1. Sn$_3$PtBa (#107), As-for-Sn substitution (8-fold site), 1-in-15 replacement: PET-MAD-S 1.6 (machine-learned potential) substitutional energy 0.15 eV
2. aluminum nitride (#136), Ga-for-Al substitution, 1-in-32 replacement: r2SCAN+rVV10 substitutional energy 2.03 eV
3. HfLi$_2$Cs$_2$Se$_4$ (#21), Sr-for-Cs substitution, 1-in-8 replacement: HSE06 (remark: doubtful: it includes the strain energy of another functional's geometry) substitutional energy 1.16 eV
4. VHfS$_4$ (#164), Lu-for-Hf substitution, 1-in-6 replacement: r2SCAN (remark: doubtful: it includes the strain energy of another functional's geometry) substitutional energy 0.82 eV
5. hexagonal cadmium selenide, Si-for-Se substitution, 1-in-18 replacement: PBEsol substitutional energy 3.81 eV
6. Pb5SnS5Se (P3m1), Ge substituting for Sn, 1 in 4: WC (remark: doubtful: it includes the strain energy of another functional's geometry) substitutional energy 0.79 eV
7. AlGa$_4$InP$_6$ (#25), Si-for-Ga substitution (site 2 of 4), 1-in-8 replacement: PBEsol substitutional energy 1.24 eV
8. cubic antiperovskite Ca$_3$GeO (#221), Ta-for-Ca substitution, 1-in-24 replacement: mBEEF (remark: doubtful: it includes the strain energy of another functional's geometry) substitutional energy 4.36 eV